Nb4Ru5Ir (P-1) was studied in DFT (PBEsol), where its frequency of the lowest Γ-point optical mode (negative values denote imaginary frequencies) equals 93.09 cm⁻¹.

Within SevenNet-0 (machine-learned potential), Y2CuGa (Fm-3m) is found to have a frequency of the lowest Γ-point optical mode (negative values denote imaginary frequencies) of 71.44 cm⁻¹.

Within DFT (r2SCAN), MnFeCoPd (P4mm) (remark: doubtful: it relaxed to a cell whose proportions differ from the given one's by over 8%) is found to have a frequency of the lowest Γ-point optical mode (negative values denote imaginary frequencies) of 138.9 cm⁻¹.

ordered GaP0.8Sb0.2 (I-4) was studied in DFT (PBEsol), where its frequency of the lowest Γ-point optical mode (negative values denote imaginary frequencies) equals 89.85 cm⁻¹.

LaSnSbO6 (P312) was studied in MACE-MPA-0 (machine-learned potential), where its frequency of the lowest Γ-point optical mode (negative values denote imaginary frequencies) equals 113.3 cm⁻¹.

Sc3AsS2 (P-3m1) was studied in DFT (PBEsol), where its frequency of the lowest Γ-point optical mode (negative values denote imaginary frequencies) equals 137.2 cm⁻¹.

Cd3HgS2Se2 (R3m) was studied in Stillinger-Weber (force field), where its frequency of the lowest Γ-point optical mode (negative values denote imaginary frequencies) equals 46.41 cm⁻¹.

K2Pd3Se4 (Fmmm) was studied in DFT (PBEsol), where its frequency of the lowest Γ-point optical mode (negative values denote imaginary frequencies) equals 68.26 cm⁻¹.